Simulation summary

crystal, symmetry, system, method, result
PdLa32Te23, I-4, nonmagnetic calculation, r2SCAN+rVV10, mass density 7.07 g/cm³; atomisation energy per atom 5.03 eV per atom; electronic DOS g(EF) 0.612 per eV per atom
AgCSO3F3, R-3, -, r2SCAN+rVV10, bulk modulus K 17 GPa
Sn2MgPbLi2O8, P4_32_12, -, DFT-r2SCAN, mass density 5.89 g/cm³; E_hull (compound itself excluded from the hull) 15 meV/atom; atomisation energy per atom 4.55 eV per atom
InPt2Sb, P-6m2, -, DFT-r2SCAN, volume per atom 20.4 Å^3/atom